Simulation summary

| crystal | system | theory | remark | equilibrium charge state at EF = E_VBM of monolayer MoS2 [e] | ground-state defect charge q with εF at the monolayer MoS2 conduction-band minimum [e] |
|---|---|---|---|---|---|
| S vacancy near the interface of amorphous Al2O3 on single-layer MoS2 | 1.5 Å into the monolayer MoS2 from interface 1, at a site bonded to 3 Mo | r²SCAN+rVV10 | one site in one model; shallow levels aren't counted; a broken-symmetry spin state | 0.00 | -1 |